Computed values

When tetragonal Nb₃W₂Al (space group P4/mmm, no. 123) is calculated with DFT-PBEsol, the bulk resistivity at room temperature is 26.1 μΩ cm.
We ran DFT-PBEsol on rhombohedral Sn₂AsTe (space group R3̄m, no. 166) and found that its bulk resistivity at room temperature is 25.7 μΩ cm.
We ran DFT-PBEsol on La3AuN3 (space group P4/mmm) and found that its bulk resistivity at room temperature is 24.5 μΩ cm.
When tetragonal ScRuCoP₂ (space group I4̄m2, no. 119) is calculated with DFT-PBEsol, the bulk resistivity at room temperature is 19.2 μΩ cm.
When trigonal Mg₂Pd₃Sn (space group P3̄m1, no. 164) is calculated with DFT-PBEsol, the bulk resistivity at room temperature is 8.6 μΩ cm.
We ran DFT-PBEsol on monoclinic CaInGe (space group C2/m, no. 12) and found that its bulk resistivity at room temperature is 43.9 μΩ cm.
We ran DFT-r2SCAN on orthorhombic CaAgZnAl₂ (space group Imm2, no. 44) and found that its bulk resistivity at room temperature is 12.2 μΩ cm.
We ran DFT-PBEsol on Pt (space group Fm-3m) (+2.25% biaxial strain in the (111) plane, other dimensions held) and found that its bulk resistivity at room temperature is 9.9 μΩ cm. Measurements on unstrained Pt (Fm-3m) find a resistivity of 10 μΩ cm (bulk).